r2SCAN+rVV10 run on amorphous Si₃₆N₂₂C₂₈H₅₄ (SiCN:H, [H] = 39 at.%), reaction Si-H + CH3OH → Si-OCH3 + H2 of one molecule with one Si-H bond, one representative site: d(Si–H) = 1.5 Å, attacked Si neighbors 1 H + 1 N + 2 C, leaving H neighbors 1 Si (remark: this method missed its lab check on reaction energies; the glass is a bond-switching model) finished: ΔG of reaction with the byproduct outgassed at 25 °C, 1 bar per gas = -1.10 eV, ΔG of reaction with the byproduct outgassed at 400 °C, 1 bar per gas = -0.93 eV, ΔG of reaction with the byproduct outgassed at 900 °C, 1 bar per gas = -0.76 eV
r2SCAN+rVV10 run on amorphous-phase HfO₂, reaction Hf-O + CH3OH → Hf-OCH3 + H-O of one molecule with one Hf-O bond, one representative scissile bond (2.12 Å), attacked Hf centre bound to 6 O, leaving-group O bound to 4 Hf at 89°, 102° and 137° to the scissile bond (remark: this method missed its lab check on reaction energies; a learned potential made the glass; other bonds change too; the search is unsure in glasses with a metal; the molecule falls apart with no barrier) finished: Gibbs energy of reaction ΔrG (25 °C, all partial pressures 1 bar) = 4.15 eV, Gibbs energy of reaction ΔrG (400 °C, all partial pressures 1 bar) = 4.97 eV, Gibbs energy of reaction ΔrG (900 °C, all partial pressures 1 bar) = 6.05 eV
r2SCAN+rVV10 run on organosilica glass (SiCOH) with equimolar CH3 and Si (model composition Si₂₂C₂₂O₃₃H₆₆), reaction Si-CH3 + HCl → Si-Cl + CH4 of one molecule with one Si-CH3 bond, for one representative 1.84 Å Si–C bond, attacked Si coordinated by 3 O and 1 C, leaving C by 3 H and 1 Si, at 110°, 111° and 112° to the breaking bond (remark: this method missed its lab check on reaction energies; the glass is a bond-switching model) finished: ΔG of reaction with the byproduct outgassed at 25 °C, 1 bar per gas = -1.05 eV, ΔG of reaction with the byproduct outgassed at 400 °C, 1 bar per gas = -1.03 eV, ΔG of reaction with the byproduct outgassed at 900 °C, 1 bar per gas = -0.96 eV
r2SCAN+rVV10 run on amorphous SiO₂ containing one OH for every six silicon atoms (simulated as Si₃₆O₇₅H₆), reaction Si-O + HF → Si-F + H-O of one molecule with one Si-O bond, one bond chosen as representative, 1.62 Å long, coordination 4 O at the attacked Si and 2 Si at the leaving O, angle at that O 142° (remark: this method missed its lab check on reaction energies; the glass is a bond-switching model) finished: Gibbs energy of reaction ΔrG (25 °C, all partial pressures 1 bar) = 0.33 eV, Gibbs energy of reaction ΔrG (400 °C, all partial pressures 1 bar) = 0.89 eV, Gibbs energy of reaction ΔrG (900 °C, all partial pressures 1 bar) = 1.61 eV
r2SCAN+rVV10 run on amorphous-phase Ta₂O₅, reaction Ta-O + NH3 → Ta-NH2 + H-O of one molecule with one Ta-O bond, one bond selected for low E_product, r = 1.92 Å, θ(Ta–O–Ta) = 153°, nearest neighbors of attacked Ta: 5 O, of leaving O: 2 Ta (remark: this method missed its lab check on reaction energies; a learned potential made the glass; other bonds change too; the search is unsure in glasses with a metal; the attacked bond doesn't fully break) finished: Gibbs energy of reaction ΔrG (25 °C, all partial pressures 1 bar) = -0.07 eV, Gibbs energy of reaction ΔrG (400 °C, all partial pressures 1 bar) = 0.59 eV, Gibbs energy of reaction ΔrG (900 °C, all partial pressures 1 bar) = 1.44 eV
r2SCAN+rVV10 run on amorphous-phase MgAl₂O₄, reaction Mg-O + H2O → Mg-OH + H-O of one molecule with one Mg-O bond, one scissile bond of 2.27 Å picked for a low-energy TS, attacked Mg centre bearing 5 O, departing O bearing 2 Al and 2 Mg at 86°, 89° and 127° to the scissile bond (remark: this method missed its lab check on reaction energies; a learned potential made the glass; other bonds change too; the search is unsure in glasses with a metal) finished: Gibbs energy of reaction ΔrG (25 °C, all partial pressures 1 bar) = 0.08 eV, Gibbs energy of reaction ΔrG (400 °C, all partial pressures 1 bar) = 0.74 eV, Gibbs energy of reaction ΔrG (900 °C, all partial pressures 1 bar) = 1.59 eV
r2SCAN+rVV10 run on amorphous-phase AlN, reaction Al-N + NH3 → Al-NH2 + H-N of one molecule with one Al-N bond, one 2.06 Å bond, chosen for its low-lying saddle point, between the attacked Al (bonded to 5 N) and the leaving N (bonded to 4 Al, at 99°, 116° and 137° to the bond) (remark: this method missed its lab check on reaction energies; a learned potential made the glass; other bonds change too; the search is unsure in glasses with a metal) finished: Gibbs energy of reaction ΔrG (25 °C, all partial pressures 1 bar) = 0.91 eV, Gibbs energy of reaction ΔrG (400 °C, all partial pressures 1 bar) = 1.58 eV, Gibbs energy of reaction ΔrG (900 °C, all partial pressures 1 bar) = 2.44 eV
r2SCAN+rVV10 run on phosphosilicate glass (P/Si molar ratio 0.125, simulated as Si₃₂P₄O₇₄), reaction P=O + HF → P(F)-OH of one molecule with one P=O bond, at one 1.45 Å bond picked for a low product, with the attacked P bonded to 4 O, and the double bond's O to 1 P (remark: this method missed its lab check on reaction energies; the glass is a bond-switching model) finished: Gibbs energy of reaction ΔrG (25 °C, all partial pressures 1 bar) = 0.07 eV, Gibbs energy of reaction ΔrG (400 °C, all partial pressures 1 bar) = 0.66 eV, Gibbs energy of reaction ΔrG (900 °C, all partial pressures 1 bar) = 1.42 eV